We ran DD-PBE0 on HSE06 geometries on Ti on Zr's site next to interstitial O in monoclinic ZrO2 in P21/c (charge -1, spin 1/2, about C1 symmetry, nucleus: Ti with 7 O at 1.84 to 2.61 Å, part of the defect, 3.64 Å from the atom with the most spin) (remark: not checked against measurements; this charge is never the stable one; the sign means little, as η is near 1) and found that its quadrupole coupling eQVzz/h of ⁴⁷Ti is -25.9 MHz. We ran r2SCAN on HSE06 geometries on Os(Ti) in rutile titania in P42/mnm (charge 0, spin 1, about D2h symmetry, nucleus: Ti with 6 O at 1.92 to 1.97 Å, 3.59 Å from the atom with the most spin, mean of 4 alike) (remark: not checked against measurements) and found that its quadrupole coupling eQVzz/h of ⁴⁷Ti is -13.3 MHz. We ran r2SCAN on HSE06 geometries on a nearest-neighbor C(O)–Ti(Hf) pair in m-hafnium dioxide (charge -1, spin 1/2, on the O site with 4 Hf at a mean 2.20 Å, about C1 symmetry, nucleus: Ti with 6 O at 1.93 to 2.36 Å and 1 C at 1.98 Å, part of the defect, 1.98 Å from the atom with the most spin) (remark: not checked against measurements; this charge is never the stable one) and found that its quadrupole coupling eQVzz/h of ⁴⁷Ti is -53.6 MHz. We ran r2SCAN on HSE06 geometries on Ti(Ga) in ZB gallium(III) arsenide (charge -1, spin 1, about Td symmetry, nucleus: Ti with 4 As at 2.54 Å, part of the defect and with the most spin) (remark: not checked against measurements) and found that its quadrupole coupling eQVzz/h of ⁴⁷Ti is 0.00 MHz. When C on Si's site next to Ti on Si's site in beta-Si3N4 in P63/m (charge -3, spin 1/2, about C1 symmetry, nucleus: Ti with 4 N at 1.91 to 2.07 Å, part of the defect and with the most spin) is calculated with r2SCAN on HSE06 geometries (remark: not checked against measurements; the sign means little, as η is near 1), the quadrupole coupling eQVzz/h of ⁴⁷Ti is 32.7 MHz. We ran r2SCAN on HSE06 geometries on a nearest-neighbor Na(Mg)–Ti(Mg) pair in B1 magnesia (charge -1, spin 1, about C2v symmetry, nucleus: Ti with 6 O at 2.13 to 2.20 Å, part of the defect and with the most spin) (remark: not checked against measurements) and found that its quadrupole coupling eQVzz/h of ⁴⁷Ti is -36.2 MHz. When a nearest-neighbor Sc(Hf)–Ti(Hf) pair in hafnium zirconate in Pc (polar orthorhombic phase, Hf and Zr in alternate (001) planes, charge 0, spin 1/2, about C1 symmetry, nucleus: Ti with 7 O at 1.86 to 2.34 Å, part of the defect, 2.16 Å from the atom with the most spin) is calculated with r2SCAN on HSE06 geometries (remark: not checked against measurements; a lower, rearranged state exists), the quadrupole coupling eQVzz/h of ⁴⁷Ti is 33.2 MHz. We ran r2SCAN on HSE06 geometries on a nearest-neighbor Li(Al)–Ti(Al) pair in wurtzite aluminium nitride (charge 0, spin 1/2, about Cs symmetry, nucleus: Ti with 4 N at 1.84 to 1.93 Å, part of the defect, 4.97 Å from the atom with the most spin) (remark: not checked against measurements) and found that its quadrupole coupling eQVzz/h of ⁴⁷Ti is -12.4 MHz. We ran r2SCAN on HSE06 geometries on a nearest-neighbor Ti(Si)–N(i) pair in 4H-carborundum in P63mc (4H polytype, charge 0, spin 1/2, on the quasi-cubic site of Si, about Cs symmetry, nucleus: Ti with 1 N at 1.92 Å and 4 C at 2.01 to 2.06 Å, part of the defect, 1.92 Å from the atom with the most spin) (remark: not checked against measurements) and found that its quadrupole coupling eQVzz/h of ⁴⁷Ti is -48.5 MHz. We ran HSE on a vanadium-on-Ti substitution in tetragonal strontium titanium oxide in I4/mcm (charge 0, spin 1/2, about C1 symmetry, nucleus: Ti with 6 O at 1.87 to 2.05 Å, 3.87 Å from the atom with the most spin, mean of 2 alike) (remark: not checked against measurements; some of the distortion may be the host's own) and found that its quadrupole coupling eQVzz/h of ⁴⁷Ti is 3.80 MHz and its field-gradient asymmetry η is 0.57. When a nearest-neighbor Li(Ga)–Ti(Ga) pair in β-gallia in C2/m (charge 0, spin 1/2, on the Ga site with 4 O at a mean 1.84 Å and the Ga site with 6 O at a mean 2.00 Å, about C1 symmetry, nucleus: Ti with 6 O at 1.75 to 2.21 Å, part of the defect, 4.52 Å from the atom with the most spin) is calculated with r2SCAN on HSE06 geometries (remark: not checked against measurements), the quadrupole coupling eQVzz/h of ⁴⁷Ti is -35.3 MHz.